Calculated properties

formula & space group & functional & reflectance (450 nm) [%] & reflectance (550 nm) [%] & reflectance (633 nm) [%] & reflectance (650 nm) [%] \\
\hline
BaZnSb$_2$ (barium zinc antimonide) & Pnma, #62 & r2SCAN+rVV10 & 46 & 38 & 42 & 43 \\